| crystal | system | functional | remark | FS segregation energy with the solute staying at the site exposed by cleavage, substitutional site in bulk Ru as zero (negative = bound) [eV] |
|---|---|---|---|---|
| Cr at the Σ7 (21-30)[0001] symmetric tilt grain boundary in hcp Ru | one solute atom per 0.61 nm² | DFT (r2SCAN) | not checked against measurements; the host has moments that may be an artifact | -0.58 |